Simulation summary

When ThAu2(11-22) surface [P6/mmm, hexagonal] is calculated with r2SCAN+rVV10, the work function φ is 3.54 eV.
When Gd3InO(221) surface [Pm-3m, cubic] is calculated with DFT (r2SCAN), the work function φ is 3.19 eV.
We ran r2SCAN+rVV10 on La2Ni2Ir(001) surface [Immm, orthorhombic] (no spin) and found that its work function φ is 2.34 eV.
When Zr2Cu2Al(111) surface [Cmmm, orthorhombic] is calculated with DFT (r2SCAN), the work function φ is 3.85 eV.
When the (010) surface of Y2Te5 [Cmcm] is calculated with r2SCAN+rVV10, the work function φ is 4.97 eV.
When Y3GeS2(10-12) surface [P-3m1, trigonal] is calculated with r2SCAN+rVV10, the work function φ is 3.08 eV.
When PdAsS(100) surface [P213, cubic] is calculated with RPBE, the work function φ is 4.92 eV.
We ran r2SCAN+rVV10 on MoSi2-type Au2Al(110) surface [I4/mmm, tetragonal] and found that its work function φ is 4.84 eV.
We ran DFT (r2SCAN) on Co5Al4Ge(110) surface [P4/mmm, tetragonal] and found that its work function φ is 4.87 eV.
We ran DFT (r2SCAN) on the (001) surface of ZrNbSb [I4/mmm] and found that its work function φ is 3.30 eV.
We ran DFT (r2SCAN) on Ti3Pt7(510) surface [C2/m, monoclinic] and found that its work function φ is 5.01 eV.
When Sc6As2S(101) surface [C2/m, monoclinic] is calculated with DFT (r2SCAN), the work function φ is 2.98 eV.
When Zn17CrW18N36(100) surface [C2/m, monoclinic] is calculated with DFT (r2SCAN), the work function φ is 3.78 eV.
We ran DFT (PBEsol) on the (10-17) surface of YHfN2 [R-3m] and found that its work function φ is 2.49 eV.
When the (210) surface of B20 FeGe [P213] is calculated with DFT (r2SCAN), the work function φ is 4.53 eV.
We ran DFT (r2SCAN) on TbZnGe(10-14) surface [P63/mmc, hexagonal] and found that its work function φ is 3.96 eV.
When the (10-12) surface of CrAs [P63/mmc] is calculated with DFT (r2SCAN), the work function φ is 4.62 eV.
We ran DFT (r2SCAN) on the (105) surface of Pd3Al2 [I4/mmm] and found that its work function φ is 4.81 eV.
We ran DFT (r2SCAN) on Ni5Cu7(061) surface [Cmmm, orthorhombic] and found that its work function φ is 4.90 eV.
When the (001) surface of PbSn3 [P-4m2] is calculated with r2SCAN+rVV10, the work function φ is 4.51 eV.
We ran DFT (r2SCAN) on SrRhPb(001) surface [C2/m, monoclinic] and found that its work function φ is 2.56 eV.
We ran DFT (r2SCAN) on Ag2Zn2Al(010) surface [C2/c, monoclinic] and found that its work function φ is 4.24 eV.
We ran DFT (r2SCAN) on Zr3TaN2(332) surface [Cmcm, orthorhombic] and found that its work function φ is 3.27 eV.
When SrPd2Tl2(113) surface [Pnma, orthorhombic] is calculated with DFT (r2SCAN), the work function φ is 3.59 eV.
We ran DFT (r2SCAN) on Ti3GaN(110) surface [Pm-3m, cubic] and found that its work function φ is 2.92 eV.
When the (10-10) surface of ScWSi [P-62m] is calculated with DFT (r2SCAN), the work function φ is 3.53 eV.
When NiCu4Al5(20-1) surface [C2/m, monoclinic] (no spin) is calculated with DFT (r2SCAN), the work function φ is 4.46 eV.
We ran DFT (r2SCAN) on Zr4Re2N(100) surface [Fd-3m, cubic] and found that its work function φ is 3.40 eV.
We ran DFT (r2SCAN) on Mn3Co2RhAs3(120) surface [Amm2, orthorhombic] and found that its work function φ is 4.32 eV.
We ran DFT (r2SCAN) on the (331) surface of Zr2TcTl [Fm-3m] and found that its work function φ is 4.11 eV.
We ran DFT (r2SCAN) on ZrMnGe(112) surface [Pnma, orthorhombic] and found that its work function φ is 4.13 eV.
We ran r2SCAN+rVV10 on the (100) surface of Hf5O2 [C2/c] and found that its work function φ is 3.54 eV.